First-principles data

A film with its surfaces parallel to the (112̄0) planes of Al1 Ga1 Zn2 Zr2 (thickness: approx. 8 Å) was studied in AM05, where its work function equals 3.99 eV.
The (010) surface of Fe1 Ir3 Zn2 (space group Cmmm) (t_film = 6.3 Å) was studied in DFT-PBEsol, where its work function equals 5.16 eV.
Ga substituting for Sn (site 2 of 2) in a sheet of HfSn2PtSe8 (1 in 6) was studied in DFT-r2SCAN, where its work function equals 6.06 eV.
The (101) surface of Cr4 Mo1 (space group I4/m) (t_film = 10.6 Å) was studied in DFT (LDA), where its work function equals 4.17 eV.
The (010) surface of Ag2CuAl4 (space group Imm2) (5.8 Å film) was studied in DFT-HSE06 (remark: doubtful: the cell's symmetry or starting geometry may have kept it from a lower structure), where its work function equals 4.45 eV.
The (110) surface of HfNb2Mo (space group P4/mmm) (4.6 Å film) was studied in DFT (LDA), where its work function equals 4.53 eV.
A film with its surfaces parallel to the (100) planes of Hf2 Mg1 Ni2 (~7 Å thick, indexed on the ordered crystal's axes, outermost Hf replaced by Sc) was studied in HISS, where its work function equals 3.61 eV.
Within DFT-PBEsol, the (110) surface of PdAu2Sn2Sb2 (space group C2/m) (11.8 Å film) is found to have a work function of 4.46 eV.
The (100) surface of Au2 Cu1 Sn3 (space group C2/m) (t_film = 13.0 Å) was studied in DFT-HSE06, where its work function equals 4.56 eV.
The (100) surface of Ge1 Si2 Ti2 V1 (space group Cmmm) (t_film = 10.6 Å) was studied in DFT-HSE06, where its work function equals 4.09 eV.
The (010) surface of Ga5 Rh6 Sc1 (space group Cmmm) (t_film = 19.2 Å) was studied in DFT-HSE06, where its work function equals 4.91 eV.
Within GAM, the (010) surface of Fe2C (space group Pbcm) (4.9 Å film) is found to have a work function of 4.60 eV.
Within DFT-PBEsol, the (001) surface of Pd5 Ti2 (space group C2/c) (t_film = 7.1 Å) is found to have a work function of 4.18 eV.
The (001) surface of Al2 Co1 Hf1 (space group Cmcm) (t_film = 16.5 Å) was studied in DFT-r2SCAN, where its work function equals 4.04 eV.
Within DFT-PBEsol, the (111) surface of Mg6 N1 Si2 (space group Fm3̄m) (t_film = 4.9 Å) is found to have a work function of 3.58 eV.
The (100) surface of Ge1 Ni4 Zn3 (space group I4/mmm) (t_film = 3.8 Å) was studied in DFT-PBEsol, where its work function equals 4.58 eV.
The (010) surface of Ni1 Pd2 Te2 (space group Ibam) (t_film = 16.9 Å) was studied in DFT-r2SCAN, where its work function equals 4.63 eV.
Within DFT-HSE06, a film with its surfaces parallel to the (112̄0) planes of Co1 Cu1 Sn4 (≈9-Å-thick layer, film plane {110} in the underlying cubic frame) is found to have a work function of 4.32 eV.
Within r2SCAN+SOC, the (110) surface of Mo1 Nb1 W2 (space group Fm3̄m) (t_film = 4.5 Å) is found to have a work function of 4.48 eV.
The (101̄1) surface of Mn3 Sn2 (space group R3̄m) (t_film = 4.5 Å) was studied in PBEsol+SOC (remark: not the ground state; doubtful), where its work function equals 4.67 eV.
Within DFT-r2SCAN, the (110) surface of B2 ZrCo (space group Pm-3m) (11.1 Å film) (remark: not the ground state) is found to have a work function of 3.92 eV.
Within DFT-HSE06, the (112̄0) surface of Nb2 Ta6 Ti1 (space group P3̄m1) (t_film = 9.2 Å) is found to have a work function of 4.90 eV.
Within SOGGA, the (100) surface of As2 Se1 Si1 Y4 (space group I4̄m2) (t_film = 14.3 Å) is found to have a work function of 3.86 eV.
The (100) surface of Cu3InSe4 (space group I-42m) (14.0 Å film) was studied in r2SCAN+D4, where its work function equals 5.18 eV.
Within DFT-HSE06, the (001) surface of NpS2 (space group P4/nmm) (14.9 Å film) is found to have a work function of 5.16 eV.
A film with its surfaces parallel to the (100) planes of Ge1 Mn1 Ni4 (around 11 Å in thickness, indices relative to the ordered structure's axes) was studied in DFT-r2SCAN (remark: doubtful), where its work function equals 4.34 eV.
The (110) surface of Au3 Hf2 Pd1 (space group P4mm) (t_film = 9.9 Å) was studied in DFT-PBEsol, where its work function equals 4.61 eV.
N substituting for Se in a sheet of SbSeCl (1 in 10) was studied in DFT-r2SCAN, where its work function equals 6.23 eV.
The (110) surface of Co2 Sn1 Zr2 (space group Cmmm) (t_film = 7.4 Å) was studied in DFT-HSE06, where its work function equals 3.46 eV.
Within DFT (LDA), the (100) surface of LaCo2Ga5 (space group Immm) (9.9 Å film) is found to have a work function of 4.47 eV.
The (100) surface of Al1 Hf6 Mo1 (space group I4/mmm) (t_film = 4.5 Å) was studied in DFT-HSE06, where its work function equals 4.09 eV.
The (110) surface of Al1 Ru2 W1 (space group Fm3̄m) (t_film = 6.4 Å) was studied in DFT-r2SCAN, where its work function equals 4.79 eV.